First-principles data

MgCdZnO3 (P3m1, trigonal) by PBE (remark: doubtful) -> hole mass (harmonic mean over directions) 0.473 m_e
WMo2S3Se3 (Cm, monoclinic) by PBE+D3(BJ) -> hole mass (harmonic mean over directions) 0.766 m_e
bismuth telluroiodide (P63mc, hexagonal), 2D sheet, 2-layer by rVV10 -> hole mass (harmonic mean over directions) 0.871 m_e
ZnInGaTe4 (I-4, tetragonal) by r²SCAN+rVV10 -> hole mass (harmonic mean over directions) 0.240 m_e
GeBiSbTe4 (R3m) by r²SCAN+rVV10 (remark: doubtful: the gap is so narrow that the bands may be inverted) -> hole mass (harmonic mean over directions) 0.338 m_e
ordered Cs0.5K0.5TlO (P-1, triclinic) by vdW-DF2 -> hole mass (harmonic mean over directions) 2.808 m_e, energy of mixing from KTlO and CsTlO in the C2/m structure 11.16 meV/atom
ordered Na2Se2.5S0.5 (Cm, monoclinic) by r2SCAN (remark: doubtful) -> hole mass (harmonic mean over directions) 1.241 m_e
SeS11 (C2, monoclinic) by PBE+D3(BJ) -> hole mass (harmonic mean over directions) 0.803 m_e